Simulation summary

Measurements on RhPS (pyrite type) find a density of 6.14 g/cm³ (298 K, X-ray density). With r2SCAN, we obtain for RhPS (Pmn2_1) a density of 5.91 g/cm³ and a cohesive energy of 4.77 eV/atom. With PBEsol, we obtain for AlV(OH)6 (P1) (remark: the magnetic order is undecided) a net magnetic moment of 0.14 μB per atom. With PBE, we obtain for U4Pt2C3 (P4/mmm) a volume of 16.8 Å³ per atom. Calculations on YAu8In (P4/m) with PBE yield a bulk modulus of 111 GPa.